Compound	Symmetry	Case	Theory	Remark	Result
thiospinel CuCr2S4	-	input structure in space group I41/amd	DFT (LDA)	doubtful: differences from other cells or methods may come from unequal k-meshes, smearings or other settings	DOS spin polarization near E_F 74.57 %
Sc4ZrFe5	P4/mmm	P = 6 GPa	WC	doubtful	DOS spin polarization near E_F -57.51 %
Zr4VO3N2	R-3m	-	MS-B86bl	doubtful	DOS spin polarization near E_F -7.64 %
NbCo4Mo5	P4/mmm	-	DFT-r2SCAN	-	DOS spin polarization near E_F 8.73 %; maximum atom-resolved spin moment 1.794 μB